Simulation summary

Task: estimate the DFT-r2SCAN result for Zr$_4$ZnN$_3$ (P6$_3$/mmc).
Answer: net magnetic moment μ 0.00 μB/atom

Task: estimate the DFT-r2SCAN result for Mn$_2$YB$_6$ (Immm).
Answer: elastic shear modulus 179 GPa and elastic modulus 416 GPa

Task: estimate the DFT-r2SCAN result for CoHf$_2$Si$_2$ (C2/m).
Answer: compression modulus 174 GPa

Q: What does DFT-r2SCAN give for a (001)-oriented surface of SnMgCu$_2$Se$_4$ (I$\bar{4}$2m) (remark: may be polar)?
A: The surface energy γ is 0.91 J/m2.